At the r2SCAN meta-GGA level, a (110)-oriented surface of U2Co2Al [P4/mbm, tetragonal] (terminated by half a plane of U2Co2, with Co beneath) shows a surface energy of 1.81 J/m2.
According to r2SCAN meta-GGA, a (10-10)-oriented surface of Zr2N2Se [P6_3/mmc, hexagonal] (terminated by half a plane of Se, with ZrN beneath) has a surface energy of 1.11 J/m2.
According to r2SCAN meta-GGA, a (001)-oriented surface of t-sodium thiophosphate (terminated by 2 S, with Na beneath) has a surface energy of 0.34 J/m2.
According to r2SCAN meta-GGA, a (010)-oriented surface of Pb2Ti4O9F2 [C2/m, monoclinic] (Pb2Ti4O9F2-terminated, with Pb2Ti4O9F2 beneath) has a surface energy of 0.80 J/m2.
According to r2SCAN+rVV10, a (10-1)-oriented surface of molybdenyl nitrate (MoO2(NO3)2) [P2_1/c, monoclinic] (terminated by half a plane of O, with N, 2 O, O, Mo, O, half a plane of O and 2 O beneath) has a surface energy of 0.13 J/m2.
At the r2SCAN+rVV10 level, a (001)-oriented surface of BeSnSb2 [I-42d, tetragonal] (terminated by half a plane of Sb, with BeSn beneath) shows a surface energy of 0.87 J/m2.
According to r2SCAN meta-GGA, a (110)-oriented surface of LaMnSbO [P4/nmm, tetragonal] (terminated by half a plane of MnO, with LaSb beneath) has a surface energy of 1.25 J/m2.
At the r2SCAN+rVV10 level, the (10-1) surface of ZrTeSeS [P21/m] (ending in Se over Zr) shows a surface energy of 0.35 J/m2.